solid V(NMe2)4, molecular crystal, space group P-1, 4 formula units per primitive cell | rev-vdW-DF2 | V-N bond length (avg.): 1.877 Å | min. intermol. N-H dist.: 2.52 Å | min. intermol. C-H dist.: 2.78 Å | shortest intermolecular H···H distance: 2.25 Å